crystal & case & functional & remark & sum of the lowest formation energy and the long-range migration barrier, charge +2 [eV] \\
\hline
an O vacancy in amorphous InGaZnO4 & mean over samples, Fermi level at the conduction band minimum, against ½O2 & DD-PBE0 & a learned potential made the glass; not checked against measurements & 4.39 \\
an O vacancy in amorphous In-Zn oxide (In:Zn = 1:1) & 162-atom sample no. 6, Fermi level at the conduction band minimum, against ½O2 & r2SCAN meta-GGA & a learned potential made the glass; not checked against measurements & 2.82 \\